| crystal | case | functional | remark | lower bound of the common logarithm of the Cl-terminated Si to SiO₂ uptake-rate ratio at T = 150 °C | lower bound of the common logarithm of the Cl-terminated Si to SiO₂ uptake-rate ratio at T = 250 °C | lower bound of the common logarithm of the Cl-terminated Si to SiO₂ uptake-rate ratio at T = 350 °C | log₁₀ of the Cl-terminated Si to SiO₂ uptake-rate ratio at 150 °C (upper limit) | log₁₀ of the Cl-terminated Si to SiO₂ uptake-rate ratio at 250 °C (upper limit) | log₁₀ of the Cl-terminated Si to SiO₂ uptake-rate ratio at 350 °C (upper limit) |
|---|---|---|---|---|---|---|---|---|---|
| Si(100)-(2×1), with one Cl on each dimer atom versus amorphous SiO2 with 4.1 OH per nm² | initial uptake of RuO4 with no inhibitor, precursor at 10 Pa | transition-state theory on HSE06-D3(BJ)//r2SCAN+rVV10 (no better than guessing on published processes) | r2SCAN+rVV10 missed its lab check on sticking probabilities; first steps on ideal surfaces, not a film's selectivity; one patch of a glass that a learned potential made; the limits are for a further step that takes 1 s or no time; the slab has a lower form; this approach missed its lab check on selectivity; uptake on Cl-terminated Si may be too high | 13.4 | 11.6 | 10.4 | 25.0 | 23.3 | 22.2 |